Simulation summary

HSEsol gives trirutile Fe₂TeO₆ a highest spin magnetic moment among all atomic sites of 0.882 μB. In the lab, it shows an ordered moment of 4.19 μB (for Fe, 4.2 K).
LDA+U predicts that SnZrMn₂O₆ (space group R3) (remark: not the ground state) has a highest spin magnetic moment among all atomic sites of 4.482 μB.
DFT (PBEsol) predicts that the neutral Ti vacancy (site 1 of 2) in TiSrO₃ (space group P6₃/mmc) (30-atom supercell) has a highest spin magnetic moment among all atomic sites of 0.415 μB.
HSEsol predicts that NiPO₃ (space group C2/m) (remark: not the ground state) has a highest spin magnetic moment among all atomic sites of 1.714 μB.
DFT (PBEsol) gives Ge substituting for In in InLiRbCsCl₆ (space group F4̄3m) (1/4 substitution) a highest spin magnetic moment among all atomic sites of 0.271 μB.
r2SCAN meta-GGA predicts that a neutral Se-on-Ga antisite defect (site 2 of 2) in defect chalcopyrite Ga₂HgSe₄ (35-atom supercell) (remark: doubtful: the result may have an error that comes from the set-up or the analysis) has a highest spin magnetic moment among all atomic sites of 0.243 μB.
HSE06 hybrid DFT gives a neutral Bi-on-Se antisite (next to 3 Bi) in a sheet of BiSbSe3 (under +1.5% of biaxial strain in its plane, 35-atom cell) a highest spin magnetic moment among all atomic sites of 0.232 μB.
r2SCAN meta-GGA predicts that a free-standing 2D crystal of CrCl₃ has a highest spin magnetic moment among all atomic sites of 2.784 μB.
DFT (PBE) predicts that N substituting for S in rock-salt SrS (space group Fm-3m) (1 in 16) (remark: doubtful) has a highest spin magnetic moment among all atomic sites of 0.791 μB.
DFT (PBE) predicts that a free-standing 2D crystal of Cr₂SeTe (space group P4mm) (3L) has a highest spin magnetic moment among all atomic sites of 0.316 μB.
r2SCAN meta-GGA predicts that LiMnNbO4 (space group P4322) has a highest spin magnetic moment among all atomic sites of 4.490 μB.
DFT (PBE) gives CrF₃ (space group R3̄c) a highest spin magnetic moment among all atomic sites of 2.991 μB. Experiment gives it an ordered moment of 3 μB (rhombohedral VF3 type, for Cr, neutron diffraction).
DFT (PBEsol) predicts that Mn₃Cs₂S₄ (space group Ibam) (remark: not the ground state) has a highest spin magnetic moment among all atomic sites of 4.261 μB.
r²SCAN+rVV10 predicts that a free-standing 2D crystal of H₂NiO₂ (space group P3̄m1) (4L) has a highest spin magnetic moment among all atomic sites of 1.687 μB.
HSEsol gives RuNbBa₂O₆ (space group Fm3̄m) a highest spin magnetic moment among all atomic sites of 0.658 μB.
DFT (PBE) predicts that AlCr₄CuTe₈ (space group I4̄m2) has a highest spin magnetic moment among all atomic sites of 2.977 μB.
DFT (PBEsol) predicts that Eu₄Cl₅F₃ (space group P4̄3m) has a highest spin magnetic moment among all atomic sites of 6.678 μB.
DFT (PBE) predicts that O substituting for Cl (site 3 of 3) in Rb3Mn2Cl7 (space group I4/mmm) (7.14% O) (remark: doubtful) has a highest spin magnetic moment among all atomic sites of 3.744 μB.
PBE+U predicts that SbFeO₃ (space group R3c) has a highest spin magnetic moment among all atomic sites of 3.822 μB.
HSE06 hybrid DFT gives the (001) NbNiO₄ surface (space group P2/c) (9.9 Å thin film) a highest spin magnetic moment among all atomic sites of 0.918 μB.
optB88-vdW+U predicts that Mn₂SSe (space group R3̄m) has a highest spin magnetic moment among all atomic sites of 4.470 μB.
DFT-LDA gives Ti₂MnMgO₆ (space group R3) a highest spin magnetic moment among all atomic sites of 4.593 μB.
DFT-LDA gives a neutral Sc vacancy in rock-salt ScN (space group Fm-3m) (32-atom cell) a highest spin magnetic moment among all atomic sites of 0.099 μB.
DFT (PBE) gives the neutral Sc vacancy in Al₂Sc₂YN₅ (space group C2/m) (30-atom supercell) a highest spin magnetic moment among all atomic sites of 0.100 μB.